Simulation summary

Compound	System	Functional	Remark	Result
a-HfO2 (6.7 OH/nm²)	reaction [C4H7O2]* + HfCp(NMe2)3 → NMe2* + [C4H7O2]Hf(C5H5)(NMe2)2* (HfCp(NMe2)3 = (cyclopentadienyl)tris(dimethylamido)hafnium) at a full inhibitor layer of butanoic acid (bound by nPrCOOH + OH* → C4H7O2* + H2O; 5.0 per nm²), 1.19 nm² supercell, gas pressure 10 Pa	transition-state theory on r²SCAN+rVV10	not checked against measurements; from a constrained structure, not a true saddle; one patch of a glass that a learned potential made; the final products' energy is unknown; with estimated vibrations	log10 of the net rate per site in s⁻¹, ignoring competing reactions (150 °C) -46.5; log10 of the net rate per site in s⁻¹, ignoring competing reactions (250 °C) -39.0; log10 of the net rate per site in s⁻¹, ignoring competing reactions (350 °C) -33.9
amorphous Si3N4 with 4.3 NH2 and 4.3 NH per nm²	reaction N-H* + SiMe3Cl → N-SiMe3* + HCl (SiMe3Cl = chlorotrimethylsilane), 1.16 nm² cell, gas at 10 Pa	transition-state theory on r²SCAN+rVV10	this method missed its lab check on sticking probabilities; its edge-sharing tetrahedra may be unusually reactive; one patch of a glass that a learned potential made; the adsorbed by-product has given its proton to another atom; the slab has a lower form	log10 of the net rate per site in s⁻¹, ignoring competing reactions (150 °C) -7.1; log10 of the net rate per site in s⁻¹, ignoring competing reactions (250 °C) -6.0; log10 of the net rate per site in s⁻¹, ignoring competing reactions (350 °C) -5.3; log10 of the net rate per site in s⁻¹, ignoring competing reactions (450 °C) -4.8
amorphous Al2O3 with 7.2 OH per nm²	reaction O-H* + MoCl5 → O-MoCl4* + HCl at a full inhibitor layer of HCOOH (bound by HCOOH + OH* → CHO2* + H2O; 4.5 per nm²), less one molecule per cell,, 1.11 nm² cell, gas at 10 Pa	transition-state theory on r²SCAN+rVV10	not checked against measurements; one patch of a glass that a learned potential made; the slab has a lower form; with estimated vibrations	log10 of the net rate per site in s⁻¹, ignoring competing reactions (250 °C) -6.8; log10 of the net rate per site in s⁻¹, ignoring competing reactions (400 °C) -4.4; log10 of the net rate per site in s⁻¹, ignoring competing reactions (550 °C) -3.7
SiOCH, modeled as methylated amorphous SiO2 with 2.8 Si-CH3 and 1.4 OH per nm²	reaction OH* + CF3COOH → O2CCF3* + H2O, 1.45 nm² supercell, gas pressure 10 Pa	transition-state theory on rev-vdW-DF2//r²SCAN+rVV10	this method missed its lab check on sticking probabilities; one patch of a glass that a learned potential made; the slab may have a lower form	log10 of the net rate per site in s⁻¹, ignoring competing reactions (150 °C) -5.5; log10 of the net rate per site in s⁻¹, ignoring competing reactions (250 °C) -4.7; log10 of the net rate per site in s⁻¹, ignoring competing reactions (350 °C) -4.1; log10 of the net rate per site in s⁻¹, ignoring competing reactions (450 °C) -3.7
a-TiO2 (4.1 OH/nm²)	reaction TiCl4 → TiCl3* + Cl*, 1.46 nm² supercell, gas pressure 10 Pa	transition-state theory on optB88-vdW//r²SCAN+rVV10	r2SCAN+rVV10 missed its lab check on sticking probabilities; one patch of a glass that a learned potential made; the adsorbed molecule has a nearly broken bond; the product can fall back, so it assumes a further step that takes 1 s; with estimated vibrations	log10 of the net rate per site in s⁻¹, ignoring competing reactions (150 °C) -3.2; log10 of the net rate per site in s⁻¹, ignoring competing reactions (250 °C) -3.5; log10 of the net rate per site in s⁻¹, ignoring competing reactions (350 °C) -5.0; log10 of the net rate per site in s⁻¹, ignoring competing reactions (450 °C) -6.2
Si0.5Ge0.5(100)-2×1 surface with one hydrogen atom bonded to each end of every dimer	reaction Si-H* + BuSH → Si-SBu* + H2 (BuSH = butanethiol), 1.22 nm² supercell, gas pressure 10 Pa	transition-state theory on HSE06-D3(BJ)//r²SCAN+rVV10	r2SCAN+rVV10 missed its lab check on sticking probabilities; one random arrangement of the alloy	log10 of the net rate per site in s⁻¹, ignoring competing reactions (150 °C) -13.7; log10 of the net rate per site in s⁻¹, ignoring competing reactions (250 °C) -11.2; log10 of the net rate per site in s⁻¹, ignoring competing reactions (350 °C) -9.5; log10 of the net rate per site in s⁻¹, ignoring competing reactions (450 °C) -8.2
Ru(0001) (clean surface)	reaction [C5H7O2]* + MoCl5 → Cl* + [C5H7O2]MoCl4* at a full inhibitor layer of acetylacetone (enol) (bound by Hacac → C5H7O2* + ½ H2; 2.5 per nm²), 1.57 nm² supercell, gas pressure 10 Pa	transition-state theory on rev-vdW-DF2//r²SCAN+rVV10	not checked against measurements; from a constrained structure, not a true saddle; the adsorbed precursor is ionized, so this holds only at about one per cell; the product can fall back, so it assumes a further step that takes 1 s; the top may be a constrained point on the way into the layer; with estimated vibrations	log10 of the net rate per site in s⁻¹, ignoring competing reactions (250 °C) 3.9; log10 of the net rate per site in s⁻¹, ignoring competing reactions (400 °C) 0.7; log10 of the net rate per site in s⁻¹, ignoring competing reactions (550 °C) -2.0
amorphous WO3 with 4.1 × 10¹⁴ OH/cm² (model of W native oxide)	reaction O-H* + Hf(NMe2)4 → O-Hf(NMe2)3* + HNMe2 (Hf(NMe2)4 = tetrakis(dimethylamido)hafnium) at a full inhibitor layer of (dimethylamino)trimethylsilane (bound by SiMe3(NMe2) + H* → SiC3H9* + C2H7N; 2.7 per nm²), less one molecule per cell,, 1.46 nm² supercell, gas pressure 10 Pa	transition-state theory on optB88-vdW//r²SCAN+rVV10	not checked against measurements; from a constrained structure, not a true saddle; may be too low, as electrons probably enter the slab's coarsely sampled conduction band; one patch of a glass that a learned potential made; the top may be a constrained point on the way into the layer; with estimated vibrations	log10 of the net rate per site in s⁻¹, ignoring competing reactions (150 °C) -12.1; log10 of the net rate per site in s⁻¹, ignoring competing reactions (250 °C) -10.9; log10 of the net rate per site in s⁻¹, ignoring competing reactions (350 °C) -10.0
W(110) (clean surface)	reaction Hf(NMe2)4 → Hf(NMe2)3* + NMe2* (Hf(NMe2)4 = tetrakis(dimethylamido)hafnium) at a full inhibitor layer of isopropanol (bound by iPrOH → C3H7O* + ½ H2; 4.0 per nm²), 1.48 nm² supercell, gas pressure 10 Pa	transition-state theory on r²SCAN+rVV10	not checked against measurements; from a constrained structure, not a true saddle; the product can fall back, so it assumes a further step that takes 1 s; with estimated vibrations	log10 of the net rate per site in s⁻¹, ignoring competing reactions (150 °C) -35.7; log10 of the net rate per site in s⁻¹, ignoring competing reactions (250 °C) -32.6; log10 of the net rate per site in s⁻¹, ignoring competing reactions (350 °C) -30.5
Mo(110) (clean surface)	reaction MoCl5 → MoCl5* (between the inhibitors) at a full inhibitor layer of butanal (bound by butanal → C4H7O* + ½ H2; 5.9 per nm²), less one molecule per cell,, 1.54 nm² supercell, gas pressure 10 Pa	transition-state theory on rev-vdW-DF2//r²SCAN+rVV10	not checked against measurements; each molecule is taken to wait as the bound ion; from a constrained structure, not a true saddle; other bonds change too; the adsorbed precursor is ionized, so this holds only at about one per cell; the inhibitors move aside, over an unknown barrier; the product can fall back, so it assumes a further step that takes 1 s; the top may be a constrained point on the way into the layer; with estimated vibrations	log10 of the net rate per site in s⁻¹, ignoring competing reactions (250 °C) -3.7; log10 of the net rate per site in s⁻¹, ignoring competing reactions (400 °C) -6.0; log10 of the net rate per site in s⁻¹, ignoring competing reactions (550 °C) -7.5
bare TiN(100)	reaction Mo(cht)(CO)3 → Mo(cht)(CO)2* + CO* (Mo(cht)(CO)3 = tricarbonyl(cycloheptatriene)molybdenum), 1.16 nm² cell, gas at 10 Pa	transition-state theory on optB88-vdW//r²SCAN+rVV10	r2SCAN+rVV10 missed its lab check on sticking probabilities; the adsorbed molecule has a nearly broken bond; the product can fall back, so it assumes a further step that takes 1 s	log10 of the net rate per site in s⁻¹, ignoring competing reactions (150 °C) -2.4; log10 of the net rate per site in s⁻¹, ignoring competing reactions (250 °C) 0.4; log10 of the net rate per site in s⁻¹, ignoring competing reactions (350 °C) 2.1; log10 of the net rate per site in s⁻¹, ignoring competing reactions (450 °C) 1.2
amorphous Ta2O5 with 4.7 OH per nm²	reaction [C4H9S]* + MoCl5 → Cl* + [C4H9S]MoCl4 at a full inhibitor layer of butanethiol (bound by BuSH + OH* → C4H9S* + H2O; 3.1 per nm²), less one molecule per cell,, 1.27 nm² cell, gas at 10 Pa	transition-state theory on rev-vdW-DF2//r²SCAN+rVV10	not checked against measurements; one patch of a glass that a learned potential made; the slab has a lower form; with estimated vibrations	log10 of the net rate per site in s⁻¹, ignoring competing reactions (250 °C) 4.1; log10 of the net rate per site in s⁻¹, ignoring competing reactions (400 °C) 4.1; log10 of the net rate per site in s⁻¹, ignoring competing reactions (550 °C) 4.0
H-terminated Si(100)-(2×1), one H per surface dimer atom	reaction Si-H* + MoCl5 → Si-Cl* + MoHCl4 at a full inhibitor layer of butylphosphonic acid (bound by BuPO3H2 + H* → PC4H10O3* + H2; 5.1 per nm²), less one molecule per cell,, 1.18 nm² supercell, gas pressure 10 Pa	transition-state theory on optB88-vdW//r²SCAN+rVV10	not checked against measurements; a structure isn't fully relaxed; from a constrained structure, not a true saddle; with estimated vibrations	log10 of the net rate per site in s⁻¹, ignoring competing reactions (250 °C) -15.1; log10 of the net rate per site in s⁻¹, ignoring competing reactions (400 °C) -11.9; log10 of the net rate per site in s⁻¹, ignoring competing reactions (550 °C) -9.7
bare Cu(111)	reaction HfCp(NMe2)3 → Hf(C5H5)(NMe2)2* + NMe2* (HfCp(NMe2)3 = (cyclopentadienyl)tris(dimethylamido)hafnium) at a full inhibitor layer of pivalic acid (bound by tBuCOOH → C5H9O2* + ½ H2; 3.4 per nm²), 1.48 nm² cell, gas at 10 Pa	transition-state theory on r²SCAN+rVV10	not checked against measurements; a structure isn't fully relaxed; from a constrained structure, not a true saddle; the final products' energy is unknown; the inhibitors move aside, over an unknown barrier; with estimated vibrations	log10 of the net rate per site in s⁻¹, ignoring competing reactions (150 °C) -43.2; log10 of the net rate per site in s⁻¹, ignoring competing reactions (250 °C) -36.0; log10 of the net rate per site in s⁻¹, ignoring competing reactions (350 °C) -31.1
hydroxylated m-ZrO2(-111) surface (4.5 bridging OH/nm²)	reaction [C5H7O2]* + Ru(tmm)(CO)3 → [C5H7O2]Ru(tmm)(CO)2* + CO (Ru(tmm)(CO)3 = tricarbonyl(trimethylenemethane)ruthenium) at a full inhibitor layer of acetylacetone (enol) (bound by Hacac + OH* → C5H7O2* + H2O; 3.0 per nm²), less one molecule per cell,, 1.33 nm² supercell, gas pressure 10 Pa	transition-state theory on r²SCAN+rVV10	not checked against measurements; from a constrained structure, not a true saddle; the reference layer relaxed to a lower form; with estimated vibrations	log10 of the net rate per site in s⁻¹, ignoring competing reactions (150 °C) -22.5; log10 of the net rate per site in s⁻¹, ignoring competing reactions (250 °C) -18.3; log10 of the net rate per site in s⁻¹, ignoring competing reactions (350 °C) -15.4
bare Co(0001)	reaction MoO2Cl2 → MoO2Cl* + Cl* at a full inhibitor layer of (dimethylamino)trimethylsilane (bound by SiMe3(NMe2) → SiC5H14N* + ½ H2; 2.0 per nm²), 1.47 nm² cell, gas at 10 Pa	transition-state theory on optB88-vdW//r²SCAN+rVV10	not checked against measurements; from a constrained structure, not a true saddle; the product can fall back, so it assumes a further step that takes 1 s; with estimated vibrations	log10 of the net rate per site in s⁻¹, ignoring competing reactions (250 °C) 2.9; log10 of the net rate per site in s⁻¹, ignoring competing reactions (400 °C) 2.3; log10 of the net rate per site in s⁻¹, ignoring competing reactions (550 °C) 1.9